Relaxed structures from a DFT study of interstitial H near the interface of SiO2 on Si0.75Ge0.25(110) strained to Si

They can include metastable forms and reference structures, such as a clean host or a free molecule. Learned potentials proposed many of the starting structures, and made any amorphous part.

A periodic cell (Ge24H7O73Si128, charge -1), relaxed in r2SCAN:
232
Lattice="10.8886 0 0 0 11.5491 0 -0.1192 0.8476 31.2664" pbc="T T T"
Si 1.496 4.095 0.535
Si 1.488 0.329 0.614
Si 7.93 2.162 0.624
Si 7.963 6.081 0.621
Si 1.459 7.904 0.647
Si 2.851 6.037 0.677
Si 2.722 9.887 0.702
Si 6.626 0.219 0.846
Si 2.896 2.209 0.767
Si 6.68 4.137 0.83
Si 6.706 8.038 0.836
Si 8.069 9.939 0.802
Si 9.489 2.207 2.449
Si 0.002 0.309 2.501
Si 0.014 4.125 2.45
Si 9.49 6.031 2.457
Ge 0.012 7.958 2.566
Si 9.534 9.931 2.618
Si 4.022 6.051 2.708
Si 3.985 9.911 2.691
Si 5.346 0.254 2.779
Si 4.042 2.187 2.783
Ge 5.401 4.128 2.806
Ge 5.391 7.999 2.788
Si 1.235 0.278 4.538
Si 8.158 2.201 4.463
Si 1.28 4.166 4.487
Si 8.199 6.051 4.49
Si 6.78 0.297 4.616
Ge 2.612 2.207 4.644
Si 2.665 6.053 4.602
Si 1.296 7.951 4.608
Ge 2.643 9.909 4.636
Ge 8.181 9.911 4.601
Si 6.853 4.137 4.656
Si 6.819 7.953 4.668
Si 10.851 0.255 6.507
Ge 9.463 2.179 6.478
Ge -0.022 4.16 6.494
Si 4.077 6.052 6.506
Si 9.494 6.098 6.465
Si 5.456 0.267 6.562
Ge 4.073 2.219 6.593
Si 5.469 4.155 6.556
Si 5.432 7.981 6.571
Si 10.862 7.989 6.55
Si 4.078 9.908 6.567
Si 9.509 9.9 6.579
Ge 8.126 6.074 8.427
Ge 1.341 0.28 8.472
Si 6.789 0.277 8.493
Si 2.7 2.233 8.536
Si 8.126 2.201 8.469
Si 1.332 4.119 8.483
Si 6.774 4.115 8.495
Ge 2.716 6.063 8.478
Si 1.335 8.009 8.482
Si 6.749 8.017 8.526
Si 2.737 9.887 8.51
Si 8.147 9.91 8.5
Si -0.03 0.285 10.444
Si 9.488 2.2 10.396
Si -0.011 4.1 10.416
Si 4.077 6.1 10.435
Ge 9.543 6.077 10.408
Si 0.018 8.036 10.441
Si 9.511 9.917 10.42
Si 4.013 2.216 10.472
Ge 5.419 4.139 10.463
Si 5.432 8.002 10.483
Si 4.035 9.877 10.484
Ge 5.406 11.829 10.452
Si 8.135 2.206 12.328
Si 2.686 2.199 12.404
Si 1.328 4.115 12.357
Si 6.782 4.108 12.421
Ge 2.682 6.084 12.361
Ge 8.134 6.07 12.395
Si 1.314 8.041 12.417
Si 6.744 8.013 12.444
Si 2.716 9.921 12.443
Ge 8.164 9.919 12.397
Si 1.343 11.822 12.369
Si 6.772 11.851 12.414
Ge 9.537 2.213 14.248
Si 4.043 2.186 14.333
Si 5.42 4.085 14.339
Si 0.012 4.159 14.299
Ge 4.108 6.09 14.343
Si 9.55 6.078 14.306
Si 5.415 11.843 14.341
Si -0.026 8.009 14.363
Si 5.43 8.064 14.41
Si 4.017 9.943 14.443
Si 9.506 9.907 14.373
Ge 0.067 11.8 14.389
Si 1.455 4.108 16.162
Ge 8.107 6.061 16.195
Si 2.722 2.135 16.27
Ge 8.227 2.209 16.271
Si 6.761 4.101 16.259
Si 2.702 6.062 16.255
Si 8.124 9.945 16.274
Si 6.775 11.849 16.26
Ge 1.311 8.021 16.374
Si 6.748 8.037 16.375
Si 2.667 10.008 16.43
Si 1.213 11.878 16.496
Si 0.18 4.208 18.078
Si 9.53 5.975 18.07
Si 4.101 2.198 18.194
Si 9.657 2.34 18.206
Si 5.43 4.128 18.204
Si 4.035 6.008 18.166
Si 5.45 11.823 18.208
Si 5.336 7.936 18.326
Si 10.653 8.021 18.252
Si 9.377 10.02 18.251
Si 4.07 9.953 18.387
Si 10.714 11.861 18.796
O 8.56 2.842 19.348
O 1.372 11.475 19.334
H 3.221 2.209 19.401
O 8.58 5.581 19.371
O 1.064 4.35 19.49
O 3.13 6.003 19.548
O 8.317 9.962 19.535
O 6.336 4.2 19.593
O 6.39 11.778 19.568
O 6.092 7.65 19.791
Si 7.918 4.205 19.922
O 3.416 10.114 19.92
H 10.158 11.948 20.213
Si 1.938 5.356 20.415
Si 0.331 7.956 20.511
Si 1.99 10.604 20.545
Si 7.329 10.825 20.471
O 1.043 6.569 21.002
O 1.168 9.273 20.971
H 9.926 8.027 21.224
Si 6.073 8.163 21.314
O 6.516 9.72 21.339
O 8.213 4.179 21.491
O 8.027 11.823 21.537
O 2.534 4.535 21.669
O 2.015 11.467 21.917
O 4.604 8.111 22.011
O 7.002 7.217 22.278
O 3.12 2.12 22.598
O 4.98 3.995 22.593
Si 3.381 3.711 22.737
Si 8.727 4.602 22.936
Si 7.686 0.806 23.016
O 6.615 2.007 23.027
O 9.199 6.16 23.03
Si 2.115 0.976 23.131
O 9.973 3.693 23.396
Si 8.106 7.279 23.473
O 0.72 1.66 23.616
Si 6.104 3.414 23.618
Si 4.442 8.293 23.606
O 8.415 8.878 23.655
O 9.047 1.24 23.754
O 7.001 11.166 23.844
O 7.399 4.358 23.856
O 3.209 9.258 23.964
Si 10.217 2.273 24.14
H 0.374 9.646 24.139
O 4.123 6.833 24.247
O 5.812 8.899 24.243
O 2.952 4.072 24.271
Si 7.214 9.695 24.423
O 2.692 11.751 24.439
O 7.809 6.859 25.035
O 0.81 9.905 24.954
Si 2.395 10.241 24.961
O 5.353 3.272 25.06
Si 3.903 3.799 25.563
O 10.121 2.541 25.749
Si 3.603 6.68 25.774
O 2.002 6.93 25.854
O 7.574 9.881 25.991
O 10.27 7.15 26.119
O 9.05 4.881 26.316
O 4.005 5.219 26.346
Si 8.795 6.479 26.268
O 3.256 2.672 26.509
O 2.867 10.035 26.501
H 6.682 12.236 26.488
O 4.354 7.84 26.602
Si 9.459 3.44 26.924
Si 0.789 7.056 26.909
Si 6.765 10.871 27.004
O 5.299 10.269 27.214
Si 4.055 9.273 27.292
O 8.13 2.796 27.608
O 8.115 7.039 27.622
O 1.364 1.318 27.787
Si 2.641 2.29 27.939
O 0.851 5.791 27.9
O 1.014 8.325 27.873
O 10.477 3.591 28.181
O 7.475 10.874 28.459
O 9.859 12.035 28.549
O 2.169 3.648 28.695
O 9.683 9.432 28.713
O 3.727 1.496 28.845
Si 0.781 4.477 28.807
O 7.371 4.952 28.914
O 3.831 8.888 28.854
Si 7.453 3.353 28.973
Si 7.413 6.552 28.983
Si 0.362 9.19 29.049
Si 0.533 12.134 28.959
O 5.929 2.835 29.061
O 5.907 7.148 29.079
O 1.111 10.628 29.128
Si 8.934 10.815 29.097
Si 4.753 7.993 29.849
Si 4.796 2.072 29.911
O 8.306 2.913 30.294
O 8.308 6.984 30.279
O 0.657 1.345 30.387
O 0.537 4.855 30.364
O 0.486 8.518 30.512
O 3.778 6.979 30.655
O 8.869 10.912 30.704
O 5.51 0.912 30.781
H 3.549 10.752 30.83
O 3.998 3.065 30.908
O 5.506 9.007 30.856
H 5.587 5.033 30.98

A periodic cell (Ge24H7O73Si128, charge -1), relaxed in r2SCAN:
232
Lattice="10.8886 0 0 0 11.5491 0 -0.1192 0.8476 31.2664" pbc="T T T"
Si 1.503 4.1 0.533
Si 1.486 0.327 0.62
Si 7.93 2.159 0.624
Si 7.962 6.087 0.626
Si 1.459 7.903 0.648
Si 2.857 6.04 0.679
Si 2.721 9.886 0.706
Si 6.61 0.221 0.822
Si 2.893 2.206 0.762
Si 6.684 4.137 0.828
Si 6.7 8.04 0.834
Si 8.06 9.943 0.796
Si 0.014 4.121 2.45
Si -0.002 0.303 2.505
Si 9.488 2.202 2.451
Si 9.489 6.027 2.463
Ge 0.009 7.955 2.567
Si 9.526 9.928 2.615
Si 4.026 6.048 2.712
Si 3.984 9.908 2.696
Si 5.346 0.251 2.768
Si 4.045 2.186 2.776
Ge 5.407 4.126 2.807
Ge 5.393 7.997 2.792
Si 1.237 0.271 4.543
Si 8.161 2.193 4.465
Si 1.281 4.158 4.493
Si 8.202 6.043 4.5
Si 6.781 0.291 4.611
Ge 2.616 2.2 4.642
Si 2.667 6.046 4.606
Si 1.296 7.944 4.611
Ge 2.645 9.901 4.642
Ge 8.183 9.904 4.606
Si 6.855 4.129 4.662
Si 6.822 7.945 4.673
Si 10.855 0.244 6.515
Ge 9.466 2.168 6.482
Ge -0.015 4.147 6.51
Si 4.078 6.04 6.514
Si 9.498 6.085 6.477
Si 5.46 0.256 6.563
Ge 4.074 2.207 6.597
Si 5.473 4.143 6.564
Si -0.023 7.978 6.558
Si 5.436 7.968 6.579
Si 4.082 9.896 6.573
Si 9.513 9.889 6.585
Ge 8.133 6.056 8.443
Ge 1.348 0.264 8.481
Si 6.794 0.263 8.497
Si 2.706 2.218 8.545
Si 8.135 2.186 8.475
Si 1.335 4.104 8.51
Si 6.779 4.098 8.504
Ge 2.72 6.047 8.49
Si 1.338 7.993 8.491
Si 6.755 8 8.536
Si 2.744 9.87 8.518
Si 8.152 9.895 8.509
Si 9.493 2.182 10.405
Si 4.08 6.079 10.449
Ge 9.547 6.054 10.431
Si 9.519 9.897 10.432
Si 4.023 2.2 10.479
Si -0.003 4.079 10.456
Ge 5.428 4.124 10.476
Si 0.023 8.012 10.454
Si 5.44 7.979 10.496
Si 4.046 9.857 10.49
Si -0.023 11.816 10.454
Ge 5.417 11.811 10.46
Si 8.154 2.192 12.34
Si 2.697 2.185 12.415
Si 1.324 4.088 12.42
Si 6.791 4.084 12.434
Ge 2.689 6.049 12.383
Ge 8.146 6.044 12.427
Si 1.322 8.01 12.429
Si 2.723 9.887 12.447
Ge 8.17 9.902 12.41
Si 1.365 11.8 12.375
Si 6.781 11.841 12.423
Si 6.756 7.988 12.457
Si 4.068 2.176 14.331
Ge 9.457 2.218 14.325
Si 9.57 6.042 14.341
Ge 0.015 11.818 14.341
Si 5.42 11.819 14.349
Si 0.016 4.114 14.385
Si 5.476 4.059 14.384
Ge 4.126 6.045 14.359
Si -0.016 7.979 14.378
Si 5.449 8.014 14.428
Si 4.043 9.911 14.433
Si 9.518 9.879 14.387
Si 8.079 9.924 16.245
Si 6.808 11.885 16.232
Si 2.776 2.186 16.291
Si 6.864 3.963 16.278
Si 1.444 4.11 16.302
Si 2.741 6.043 16.291
Ge 8.178 5.965 16.265
Si 1.323 11.886 16.345
Ge 1.321 7.989 16.394
Si 6.808 7.97 16.372
Si 2.699 9.957 16.423
Ge 8.422 2.112 16.52
Si 9.651 5.906 18.149
Si 4.136 2.187 18.216
Si 5.487 4.104 18.189
Si 4.137 6.032 18.171
Si 9.387 9.972 18.162
Si 5.481 11.809 18.172
Si 5.398 7.963 18.301
Si 10.676 8.009 18.289
Si -0.012 11.751 18.298
Si 4.078 9.963 18.381
Si 0.662 4.497 18.488
H 3.227 2.182 19.403
O 8.601 2.73 19.378
O 0.296 3.153 19.353
O 8.659 5.474 19.4
O 1.084 11.297 19.465
O 6.425 11.742 19.532
Si 10.058 2.002 19.556
O 6.398 4.123 19.582
O 3.323 6.153 19.616
O 8.499 10.091 19.563
O 6.151 7.681 19.773
Si 7.966 4.114 19.936
O 3.356 10.166 19.874
Si 2.016 5.436 20.248
Si 7.394 10.851 20.453
Si 0.358 7.934 20.561
Si 1.94 10.545 20.588
H 10.2 1.572 20.965
O 1.087 6.54 21.003
O 1.246 9.179 21.098
H 9.945 7.987 21.259
Si 6.106 8.185 21.297
O 6.623 9.718 21.317
O 2.507 4.428 21.441
O 8.255 4.103 21.508
O 8.05 11.877 21.52
O 1.997 11.47 21.912
O 4.626 8.199 21.975
O 6.979 7.212 22.284
O 4.944 3.997 22.496
O 3.102 2.108 22.562
Si 3.338 3.707 22.607
Si 7.678 0.837 23.003
O 6.583 2.016 22.993
Si 8.709 4.596 22.952
O 9.174 6.156 23.022
Si 2.092 0.98 23.122
O 9.96 3.725 23.462
Si 8.087 7.276 23.475
O 0.706 1.677 23.613
Si 6.05 3.429 23.552
Si 4.442 8.34 23.573
O 8.408 8.87 23.653
O 9.017 1.284 23.768
O 7.342 4.376 23.823
O 7.003 11.175 23.804
O 3.204 9.289 23.948
O 2.894 4.122 24.133
Si 10.212 2.285 24.16
O 4.104 6.873 24.19
O 5.809 8.925 24.238
Si 7.218 9.713 24.404
O 2.687 11.786 24.444
H 0.405 9.2 24.66
O 0.79 10.063 24.824
Si 2.39 10.272 24.944
O 5.265 3.287 24.975
O 7.801 6.856 25.04
Si 3.809 3.821 25.45
Si 3.573 6.71 25.712
O 10.132 2.533 25.774
O 1.973 7.002 25.805
O 7.586 9.914 25.968
O 10.266 7.179 26.104
O 9.069 4.893 26.316
O 3.919 5.228 26.255
Si 8.794 6.488 26.267
O 3.152 2.706 26.409
O 2.874 10.03 26.48
H 6.652 12.247 26.48
O 4.347 7.829 26.574
Si 9.468 3.448 26.932
Si 0.787 7.066 26.899
Si 6.764 10.882 26.991
O 5.312 10.248 27.203
Si 4.06 9.262 27.271
O 8.135 2.81 27.611
O 8.128 7.052 27.625
O 1.367 1.321 27.781
Si 2.636 2.309 27.878
O 0.871 5.786 27.857
O 1.004 8.329 27.87
O 10.48 3.605 28.192
O 7.481 10.893 28.441
O 9.866 12.046 28.551
O 3.767 1.536 28.75
O 2.182 3.657 28.664
O 9.684 9.444 28.708
Si 0.8 4.487 28.793
O 3.834 8.875 28.834
O 7.408 4.967 28.924
Si 7.469 3.368 28.981
Si 7.426 6.566 28.988
Si 0.541 12.142 28.957
O 5.94 2.875 29.068
O 5.913 7.147 29.074
Si 0.36 9.199 29.05
O 1.115 10.632 29.122
Si 8.934 10.828 29.092
Si 4.755 7.99 29.84
Si 4.794 2.087 29.874
O 8.319 2.913 30.298
O 0.567 4.882 30.346
O 8.314 7.008 30.284
O 0.668 1.349 30.386
O 0.487 8.521 30.51
O 3.778 6.98 30.65
O 5.502 0.923 30.748
O 8.862 10.916 30.698
O 5.503 9.007 30.849
H 3.547 10.755 30.832
O 3.967 3.052 30.875
H 5.584 5.027 30.982

A periodic cell (Ge24H7O73Si128, charge -1), relaxed in r2SCAN:
232
Lattice="10.8886 0 0 0 11.5491 0 -0.1192 0.8476 31.2664" pbc="T T T"
Si 1.51 4.097 0.537
Si 1.494 0.324 0.618
Si 7.937 2.158 0.626
Si 7.969 6.08 0.628
Si 1.462 7.901 0.648
Si 2.862 6.037 0.681
Si 2.727 9.882 0.704
Si 6.625 0.217 0.835
Si 2.902 2.204 0.764
Si 6.688 4.133 0.83
Si 6.711 8.036 0.837
Si 8.072 9.939 0.799
Si 0.005 0.3 2.503
Si 9.495 2.199 2.451
Si 0.02 4.118 2.452
Si 9.495 6.022 2.464
Ge 0.016 7.95 2.568
Si 9.536 9.923 2.617
Si 4.029 6.046 2.714
Si 3.989 9.904 2.694
Si 5.35 0.247 2.772
Si 4.047 2.182 2.779
Ge 5.408 4.122 2.806
Ge 5.398 7.993 2.791
Si 1.239 0.266 4.541
Si 8.165 2.189 4.464
Si 1.283 4.154 4.497
Si 8.205 6.038 4.5
Si 6.785 0.286 4.612
Ge 2.616 2.195 4.641
Si 2.669 6.041 4.607
Si 1.299 7.939 4.612
Ge 2.647 9.897 4.638
Ge 8.186 9.899 4.603
Si 6.858 4.124 4.659
Si 6.825 7.94 4.673
Si 10.855 0.238 6.512
Ge 9.467 2.163 6.482
Ge -0.015 4.143 6.514
Si 4.079 6.034 6.513
Si 9.498 6.08 6.477
Si 5.46 0.251 6.56
Ge 4.076 2.202 6.59
Si 5.473 4.138 6.558
Si -0.023 7.972 6.556
Si 5.436 7.962 6.576
Si 4.083 9.891 6.568
Si 9.513 9.883 6.584
Ge 8.129 6.05 8.442
Ge 1.347 0.258 8.478
Si 6.791 0.258 8.493
Si 2.705 2.212 8.535
Si 8.129 2.182 8.472
Si 1.334 4.098 8.516
Si 6.775 4.093 8.499
Ge 2.721 6.039 8.489
Si 1.341 7.985 8.486
Si 6.75 7.992 8.533
Si 2.744 9.863 8.511
Si 8.147 9.887 8.504
Si 9.487 2.18 10.401
Ge 9.543 6.049 10.429
Si 0.022 8.002 10.443
Si 9.52 9.884 10.419
Si -0.036 11.812 10.442
Si 4.016 2.196 10.467
Si -0.008 4.074 10.463
Ge 5.424 4.118 10.472
Si 4.073 6.071 10.454
Si 5.437 7.969 10.494
Si 4.042 9.849 10.484
Ge 5.411 11.805 10.454
Si 8.154 2.183 12.34
Si 2.676 2.183 12.39
Si 1.301 4.088 12.443
Si 6.794 4.08 12.425
Ge 2.675 6.042 12.386
Ge 8.159 6.031 12.437
Si 1.306 8.002 12.425
Si 2.694 9.89 12.423
Ge 8.177 9.882 12.396
Si 1.342 11.8 12.363
Si 6.798 11.819 12.398
Si 6.755 7.974 12.455
Si 4.106 2.149 14.249
Ge 9.457 2.205 14.329
Ge 0.013 11.807 14.347
Si 5.429 11.794 14.305
Si 0.014 4.096 14.44
Si 5.466 4.055 14.361
Ge 4.104 6.041 14.368
Si 9.552 6.036 14.383
Si -0.03 7.971 14.379
Si 5.396 8.036 14.391
Si 4.007 9.921 14.398
Si 9.505 9.875 14.387
Si 2.864 2.101 16.204
Ge 8.014 6.049 16.207
Si 8.052 9.958 16.238
Si 6.777 11.906 16.209
Si 1.551 3.99 16.288
Si 6.844 3.965 16.257
Si 2.724 6.004 16.309
Si 6.699 8.044 16.348
Si 1.345 11.865 16.342
Ge 1.299 7.965 16.393
Si 2.692 9.926 16.407
Ge 8.403 2.112 16.514
O 10.558 5.219 18.049
Si 9.329 6.256 18.132
Si 9.379 10.141 18.138
Si 4.139 2.175 18.178
Si 5.498 4.085 18.18
Si 4.125 5.995 18.188
Si 5.477 11.806 18.172
Si 5.338 7.967 18.325
Si 10.632 8.181 18.253
Si 0.02 11.881 18.321
Si 4.055 9.973 18.379
Si 0.784 4.102 18.512
O 8.831 3.059 19.247
H 3.15 2.185 19.311
Si 10.334 2.373 19.339
O 8.445 5.768 19.426
O 0.99 11.275 19.532
O 6.426 11.775 19.53
O 6.434 4.064 19.555
O 3.283 6.012 19.618
O 8.511 10.15 19.552
O 6.131 7.728 19.78
Si 7.994 4.279 19.897
O 3.326 10.224 19.858
Si 1.988 5.262 20.243
Si 0.345 7.892 20.495
Si 7.414 10.903 20.452
Si 1.906 10.51 20.602
H 10.597 2.108 20.786
O 0.973 6.411 20.802
O 1.309 9.076 21.064
H 9.965 7.969 21.248
Si 6.126 8.23 21.304
O 6.656 9.76 21.319
O 8.295 4.193 21.465
O 2.468 4.405 21.545
O 8.087 11.937 21.504
O 1.955 11.412 21.948
O 4.649 8.241 21.991
O 7.003 7.251 22.284
O 4.935 3.98 22.516
O 3.112 2.059 22.568
Si 3.34 3.659 22.657
Si 8.729 4.633 22.932
Si 7.702 0.86 22.998
O 6.611 2.04 22.994
O 9.2 6.189 23.037
Si 2.08 0.95 23.133
O 9.96 3.735 23.446
Si 8.106 7.304 23.483
O 0.711 1.689 23.606
Si 6.07 3.446 23.557
Si 4.462 8.353 23.59
O 8.429 8.896 23.67
O 9.032 1.29 23.783
O 7.353 4.411 23.788
O 7.015 11.192 23.78
O 3.214 9.285 23.974
Si 10.221 2.303 24.158
O 2.909 4.061 24.185
O 4.129 6.877 24.197
O 5.826 8.944 24.255
Si 7.232 9.741 24.408
O 2.664 11.774 24.468
H 0.403 9.166 24.711
O 0.787 10.034 24.844
O 5.315 3.305 24.996
O 7.811 6.874 25.044
Si 2.385 10.257 24.967
Si 3.853 3.808 25.489
Si 3.592 6.71 25.719
O 10.151 2.555 25.77
O 1.991 6.998 25.811
O 7.596 9.959 25.97
O 10.281 7.173 26.107
O 9.068 4.897 26.317
O 3.942 5.231 26.268
Si 8.803 6.493 26.27
H 6.628 0.722 26.499
O 3.223 2.688 26.457
O 2.874 10.024 26.503
O 4.361 7.831 26.581
Si 9.475 3.455 26.934
Si 0.801 7.059 26.903
Si 6.76 10.904 27.002
O 5.317 10.25 27.211
Si 4.068 9.261 27.283
O 8.144 2.808 27.608
O 8.139 7.053 27.63
O 1.378 1.317 27.781
Si 2.654 2.295 27.905
O 0.893 5.776 27.857
O 1.007 8.321 27.877
O 10.485 3.609 28.195
O 7.483 10.909 28.449
O 9.873 12.047 28.548
O 2.189 3.646 28.678
O 9.685 9.446 28.706
O 3.762 1.511 28.792
Si 0.809 4.482 28.799
O 3.841 8.87 28.843
O 7.403 4.961 28.915
Si 7.471 3.361 28.978
Si 7.433 6.56 28.989
Si 0.549 12.138 28.956
O 5.944 2.857 29.064
O 5.921 7.144 29.077
Si 0.36 9.196 29.052
O 1.118 10.628 29.122
Si 8.939 10.833 29.093
Si 4.764 7.985 29.847
Si 4.806 2.077 29.891
O 8.32 2.912 30.297
O 0.573 4.882 30.349
O 8.322 6.994 30.286
O 0.675 1.346 30.384
O 0.484 8.521 30.514
O 3.788 6.974 30.657
O 8.871 10.918 30.7
O 5.517 0.915 30.761
H 3.552 10.749 30.83
O 3.989 3.054 30.889
O 5.514 9.004 30.852
H 5.595 5.025 30.978

A periodic cell (Ge24H7O73Si128, charge +1), relaxed in r2SCAN:
232
Lattice="10.8886 0 0 0 11.5491 0 -0.1192 0.8476 31.2664" pbc="T T T"
Si 1.514 4.088 0.538
Si 1.497 0.318 0.607
Si 7.933 2.157 0.628
Si 7.969 6.071 0.608
Si 1.467 7.895 0.647
Si 2.865 6.034 0.665
Si 2.728 9.877 0.699
Si 2.906 2.196 0.768
Si 6.682 4.131 0.825
Si 6.718 8.03 0.829
Si 8.081 9.929 0.794
Si 6.639 0.208 0.854
Si 0.019 4.115 2.45
Si 0.004 0.299 2.496
Si 9.494 2.198 2.454
Si 9.493 6.018 2.452
Ge 0.014 7.944 2.564
Si 9.542 9.918 2.613
Si 4.027 6.041 2.705
Si 3.988 9.899 2.689
Si 5.348 0.241 2.781
Si 4.046 2.175 2.786
Ge 5.403 4.117 2.802
Ge 5.395 7.987 2.781
Si 1.232 0.266 4.536
Si 8.154 2.189 4.465
Si 1.279 4.154 4.487
Si 8.195 6.037 4.483
Si 6.78 0.284 4.617
Ge 2.607 2.193 4.641
Si 2.663 6.04 4.598
Si 1.294 7.937 4.605
Ge 2.638 9.896 4.629
Ge 8.179 9.896 4.592
Si 6.85 4.124 4.655
Si 6.817 7.94 4.664
Si 10.839 0.239 6.503
Ge 9.456 2.165 6.485
Ge 10.857 4.145 6.493
Si 4.068 6.036 6.506
Si 9.486 6.084 6.459
Si 10.853 7.973 6.545
Si 5.446 0.251 6.556
Ge 4.064 2.202 6.59
Si 5.458 4.137 6.552
Si 5.421 7.965 6.563
Si 4.068 9.894 6.561
Si 9.501 9.883 6.574
Ge 8.107 6.06 8.415
Ge 1.328 0.265 8.469
Si 6.776 0.261 8.49
Si 2.686 2.216 8.531
Si 8.107 2.186 8.476
Si 1.316 4.102 8.484
Si 6.759 4.1 8.492
Ge 2.699 6.043 8.477
Si 1.321 7.992 8.479
Si 6.727 8.002 8.522
Si 2.72 9.872 8.499
Si 8.131 9.889 8.492
Si 9.471 2.185 10.412
Si -0.034 4.086 10.416
Si 4.05 6.082 10.444
Ge 9.52 6.061 10.393
Si -0.001 8.013 10.435
Si 9.49 9.897 10.414
Ge 5.381 11.811 10.438
Si 10.835 11.815 10.437
Si 3.992 2.202 10.471
Ge 5.396 4.123 10.456
Si 5.402 7.984 10.477
Si 4.008 9.862 10.475
Si 8.085 2.195 12.337
Si 2.654 2.189 12.399
Si 1.288 4.097 12.366
Si 6.755 4.11 12.423
Ge 2.65 6.059 12.373
Ge 8.113 6.063 12.379
Si 1.28 8.018 12.42
Si 6.707 7.989 12.436
Si 2.678 9.898 12.427
Ge 8.132 9.893 12.383
Si 1.316 11.811 12.362
Si 6.743 11.829 12.405
Si 4.011 2.177 14.325
Ge 9.511 2.228 14.304
Si 5.372 4.083 14.322
Si -0.014 4.176 14.322
Si 9.502 6.073 14.303
Si 5.352 11.818 14.299
Ge 4.037 6.08 14.39
Si -0.05 7.985 14.371
Si 5.404 8.024 14.408
Si 3.986 9.897 14.412
Si 9.459 9.87 14.363
Ge -0.005 11.771 14.359
Ge 7.829 2.226 16.02
Si 1.385 4.095 16.206
Ge 8.106 6.067 16.222
Si 2.728 2.177 16.279
Si 6.621 4.205 16.327
Si 2.671 6.032 16.349
Si 8.081 9.916 16.256
Si 1.326 11.845 16.339
Si 6.65 11.761 16.28
Ge 1.262 7.978 16.396
Si 6.709 8.026 16.38
Si 2.68 9.919 16.412
Si 9.503 5.936 18.121
Si 4.038 2.182 18.246
Si 0.258 4.231 18.225
Si 9.378 9.979 18.188
Si 5.327 4.132 18.317
Si 4.014 6.073 18.279
Si 5.34 7.969 18.346
Si 10.641 7.987 18.3
Si -0.025 11.792 18.279
Si 5.384 11.807 18.261
Si 3.998 9.944 18.405
O 8.465 2.824 19.046
Si 10.064 2.344 19.083
H 3.11 2.146 19.415
O 1.349 4.556 19.416
O 8.475 5.546 19.354
O 0.989 11.478 19.536
O 8.47 10.111 19.553
O 6.391 11.75 19.557
O 6.293 4.109 19.661
O 3.24 6.266 19.726
O 6.13 7.698 19.78
O 3.191 10.143 19.836
Si 7.891 4.123 19.878
H 10.501 2.238 20.503
Si 2.045 5.513 20.514
Si 7.387 10.868 20.48
Si 0.254 7.961 20.593
Si 1.832 10.609 20.607
O 1.008 6.606 21.086
O 1.051 9.281 21.077
H 9.806 7.989 21.21
Si 6.11 8.182 21.323
O 6.621 9.722 21.319
O 8.392 3.988 21.391
O 8.078 11.909 21.5
O 2.584 4.627 21.73
O 2.021 11.494 21.925
O 4.633 8.182 21.997
O 7.004 7.192 22.258
O 3.093 2.153 22.557
O 4.996 3.977 22.587
Si 3.399 3.724 22.767
Si 8.784 4.546 22.858
O 9.204 6.118 22.905
Si 7.719 0.814 23.018
O 6.599 1.969 23.039
Si 2.129 0.997 23.149
O 10.027 3.7 23.42
Si 8.135 7.226 23.439
O 0.74 1.662 23.643
Si 6.121 3.397 23.608
Si 4.468 8.314 23.607
O 8.455 8.819 23.633
O 7.428 4.341 23.73
O 9.059 1.275 23.755
O 7.076 11.118 23.781
O 3.244 9.282 23.976
Si 10.246 2.277 24.171
O 4.128 6.844 24.219
O 5.86 8.882 24.226
O 2.987 4.052 24.304
Si 7.272 9.66 24.402
O 2.758 11.79 24.439
O 0.827 10.118 24.786
H 0.389 9.267 24.855
O 7.872 6.788 24.995
Si 2.426 10.284 24.955
O 5.409 3.305 25.068
Si 3.953 3.805 25.593
O 10.145 2.522 25.775
Si 3.629 6.693 25.759
O 2.024 6.941 25.856
O 7.625 9.867 25.966
O 10.307 7.147 26.111
O 9.1 4.862 26.329
O 4.041 5.24 26.344
Si 8.833 6.453 26.262
H 6.748 12.227 26.436
O 3.324 2.676 26.542
O 2.878 10.032 26.496
O 4.389 7.856 26.57
Si 0.819 7.024 26.927
Si 9.483 3.419 26.95
Si 6.807 10.867 26.969
O 5.328 10.285 27.156
Si 4.089 9.285 27.269
O 8.143 2.785 27.617
O 8.133 7.022 27.6
O 1.393 1.307 27.78
O 0.876 5.752 27.895
O 1.026 8.303 27.881
Si 2.672 2.274 27.953
O 10.495 3.561 28.209
O 7.495 10.868 28.433
O 9.881 12.026 28.539
O 2.192 3.626 28.716
O 9.698 9.424 28.707
Si 0.803 4.449 28.822
O 3.87 8.9 28.831
O 3.742 1.468 28.866
O 7.381 4.944 28.911
Si 0.555 12.123 28.949
Si 7.462 3.345 28.979
Si 7.429 6.544 28.968
O 5.94 2.823 29.071
O 5.925 7.146 29.066
Si 0.373 9.181 29.052
O 1.128 10.614 29.124
Si 8.948 10.81 29.085
Si 4.772 7.994 29.833
Si 4.814 2.053 29.922
O 8.315 2.909 30.304
O 8.32 6.976 30.269
O 0.673 1.333 30.38
O 0.554 4.849 30.372
O 0.489 8.51 30.517
O 3.785 6.989 30.641
O 8.871 10.908 30.693
O 5.528 0.893 30.791
H 3.563 10.737 30.834
O 4.018 3.046 30.924
O 5.52 9.002 30.852
H 5.582 5.025 30.981
